Computed values

Task: estimate the DFT-PBEsol result for tetragonal OSZn2 (#115).
Answer: lattice thermal conductivity across the c axis at 300 K 18.82 W/(m K), lattice thermal conductivity along the c axis at 300 K 14.07 W/(m K) and mean lattice thermal conductivity at 300 K with a single isotope of each element 17.95 W/(m K)

Task: estimate the r²SCAN+D3(BJ) result for rhombohedral calcium chloride (#166) (remark: doubtful: two programs disagree under rev-vdW-DF2).
Answer: lattice thermal conductivity across the c axis at 300 K 4.229 W/(m K) and lattice thermal conductivity along the c axis at 300 K 1.329 W/(m K)
Experiment gives CaCl2 (Pnnm) a thermal conductivity of 0.04 W/(cm K).

Q: What does DFT-r2SCAN give for tetragonal hafnium tin oxide (HfSnO4) (#113) (remark: doubtful: two programs disagree under PBEsol)?
A: The lattice thermal conductivity across the c axis at 300 K is 19.01 W/(m K) and the mean lattice thermal conductivity at 300 K with a single isotope of each element is 21.57 W/(m K).

Task: estimate the DFT-r2SCAN result for trigonal Al2In2PSb3 (#156) (remark: doubtful: two programs disagree under PBEsol).
Answer: lattice thermal conductivity across the c axis at 300 K 9.096 W/(m K) and lattice thermal conductivity along the c axis at 300 K 5.012 W/(m K)

Q: What does DFT-r2SCAN give for Mg3Cd2HgTe6 (P3m1) (remark: doubtful: two programs disagree under PBEsol)?
A: The lattice thermal conductivity across the c axis at 300 K is 3.244 W/(m K).

Task: estimate the DFT-r2SCAN result for ZnGa2SnAs4 (I-42m) (remark: doubtful).
Answer: lattice thermal conductivity across the c axis at 300 K 21.91 W/(m K)

Task: estimate the PET-OMat-S (machine-learned potential) result for tetragonal Cd2SSe (#115) ((2,2) superlattice).
Answer: lattice thermal conductivity across the c axis at 300 K 9.168 W/(m K)

Q: What does DFT-r2SCAN give for rhombohedral B2PSb (#160) (remark: doubtful: two programs disagree under PBEsol)?
A: The lattice thermal conductivity across the c axis at 300 K is 159.8 W/(m K).